crystal  space group  case  functional  result  lab value
Na6Ga19N18  P3m1  -  r2SCAN meta-GGA  mass per unit volume 4.76 g/cm^3; decomposition energy (negative if stable) 44 meV/atom; cohesive energy per atom 3.92 eV atom⁻¹; DOS at the Fermi level 0.08 per eV per atom  -
CaRh2B2  Fddd  -  r2SCAN meta-GGA  mass per unit volume 6.19 g/cm^3; decomposition energy (negative if stable) -39 meV/atom; cohesive energy per atom 5.77 eV atom⁻¹; DOS at the Fermi level 0.16 per eV per atom  -
KYPd2As2  P63/mmc  -  r2SCAN meta-GGA  mass per unit volume 5.86 g/cm^3; cohesive energy per atom 4.06 eV atom⁻¹; DOS at the Fermi level 0.619 per eV per atom  -
Na6Li2Hg  P4/nmm  -  r2SCAN meta-GGA  mass per unit volume 2.15 g/cm^3; decomposition energy (negative if stable) 19 meV/atom; cohesive energy per atom 1.21 eV atom⁻¹; DOS at the Fermi level 0.41 per eV per atom  -
LiGa2  P63/mmc  -  r2SCAN meta-GGA  mass per unit volume 4.77 g/cm^3; decomposition energy (negative if stable) 22 meV/atom; cohesive energy per atom 2.69 eV atom⁻¹; DOS at the Fermi level 0.31 per eV per atom  -
HfMoB  Cmcm  -  r2SCAN meta-GGA  mass per unit volume 11.52 g/cm^3; decomposition energy (negative if stable) 53 meV/atom; cohesive energy per atom 6.63 eV atom⁻¹; DOS at the Fermi level 0.42 per eV per atom  -
TlF  P-43m  -  rev-vdW-DF2  mass per unit volume 8.41 g/cm^3  TlF (orthorhombic, Pbcm): density 8.36 g/cm³
SrTeO3 (strontium tellurite)  P1  spin-restricted  r2SCAN meta-GGA  mass per unit volume 5.03 g/cm^3; cohesive energy per atom 4.58 eV atom⁻¹  SrTeO3 (phase not stated): density 4.82 g/cm³
NaAsF4  C2  -  DFT (PBEsol)  mass per unit volume 2.74 g/cm^3  -
RbMgI3 (rubidium magnesium triiodide)  R-3  -  r2SCAN+rVV10  mass per unit volume 3.92 g/cm^3; cohesive energy per atom 2.76 eV atom⁻¹  -
LuBi2ReO8  P1  -  r2SCAN meta-GGA  mass per unit volume 7.33 g/cm^3; cohesive energy per atom 5.26 eV atom⁻¹  -
RbGeBrF3  P1  -  r2SCAN meta-GGA  mass per unit volume 3.83 g/cm^3; cohesive energy per atom 3.79 eV atom⁻¹  -
Cu2NbOCl4  C2/m  -  r2SCAN+D4  mass per unit volume 4.03 g/cm^3  -
PbBO2F  P21  -  r2SCAN meta-GGA  mass per unit volume 6.14 g/cm^3; decomposition energy (negative if stable) 53 meV/atom; cohesive energy per atom 5.42 eV atom⁻¹  -
Na3PO4 (tribasic sodium phosphate)  Pnma  -  r2SCAN meta-GGA  mass per unit volume 2.80 g/cm^3; decomposition energy (negative if stable) 27 meV/atom; cohesive energy per atom 4.59 eV atom⁻¹  Na3PO4 (P-421c): cohesive energy 3550.7 kJ/mol, or 4.6 eV per atom (enthalpy of atomisation at 298 K)
K5LaTe8  I-4  -  r2SCAN+rVV10  mass per unit volume 3.92 g/cm^3; cohesive energy per atom 3.11 eV atom⁻¹  -
YSc3B2  P6/mmm  -  DFT (PBEsol)  mass per unit volume 3.70 g/cm^3; DOS at the Fermi level 0.77 per eV per atom  -
RbOH·H2O  Cmc21  -  rev-vdW-DF2  mass per unit volume 2.88 g/cm^3; decomposition energy (negative if stable) -47 meV/atom  -
Cs6W2MoO12  Fddd  -  r2SCAN meta-GGA  mass per unit volume 4.58 g/cm^3; decomposition energy (negative if stable) 16 meV/atom; cohesive energy per atom 5.18 eV atom⁻¹  -
Cs2KLaCl6  Fm-3m  -  r2SCAN+rVV10  mass per unit volume 2.97 g/cm^3; decomposition energy (negative if stable) 52 meV/atom; cohesive energy per atom 3.98 eV atom⁻¹  -
TiSiAs  P4/nmm  -  r2SCAN meta-GGA  mass per unit volume 5.32 g/cm^3; decomposition energy (negative if stable) 50 meV/atom; cohesive energy per atom 4.73 eV atom⁻¹; DOS at the Fermi level 0.35 per eV per atom  -
ScZrTcZn  F-43m  -  r2SCAN meta-GGA  mass per unit volume 6.99 g/cm^3; decomposition energy (negative if stable) 65 meV/atom; cohesive energy per atom 4.71 eV atom⁻¹; DOS at the Fermi level 0.59 per eV per atom  -
K2BaSiTe4  I-42m  -  r2SCAN+rVV10  mass per unit volume 4.37 g/cm^3; decomposition energy (negative if stable) 23 meV/atom; cohesive energy per atom 3.46 eV atom⁻¹  -
KMgScTe3  Cmcm  -  r2SCAN meta-GGA  mass per unit volume 4.14 g/cm^3; decomposition energy (negative if stable) 37 meV/atom; cohesive energy per atom 3.54 eV atom⁻¹  -
SrSnBrF3  P4/nmm  -  r2SCAN+rVV10  mass per unit volume 4.70 g/cm^3; cohesive energy per atom 4.44 eV atom⁻¹  -
CsC2O2  C2/m  -  r2SCAN meta-GGA  mass per unit volume 3.33 g/cm^3; cohesive energy per atom 5.43 eV atom⁻¹  -
GaBr (gallium monobromide)  P-3m1  -  r2SCAN+rVV10  mass per unit volume 4.31 g/cm^3; cohesive energy per atom 2.71 eV atom⁻¹; DOS at the Fermi level 0.181 per eV per atom  -
Mg2PbAs2  P-3m1  -  r2SCAN+rVV10  mass per unit volume 5.55 g/cm^3; decomposition energy (negative if stable) 10 meV/atom; cohesive energy per atom 3.12 eV atom⁻¹  -
ThRhSi3  I4mm  -  r2SCAN meta-GGA  mass per unit volume 7.93 g/cm^3; decomposition energy (negative if stable) -15 meV/atom; cohesive energy per atom 5.91 eV atom⁻¹; DOS at the Fermi level 0.31 per eV per atom  -
Y2Pt3  Immm  -  r2SCAN meta-GGA  mass per unit volume 12.26 g/cm^3; DOS at the Fermi level 0.503 per eV per atom  -
Na2Zn5Sc2S9  P3m1  -  r2SCAN meta-GGA  mass per unit volume 3.49 g/cm^3; decomposition energy (negative if stable) 18 meV/atom; cohesive energy per atom 3.88 eV atom⁻¹  -
BaPtZn2  Cmcm  -  r2SCAN meta-GGA  mass per unit volume 8.23 g/cm^3; decomposition energy (negative if stable) -2 meV/atom; cohesive energy per atom 3.27 eV atom⁻¹; DOS at the Fermi level 0.43 per eV per atom  -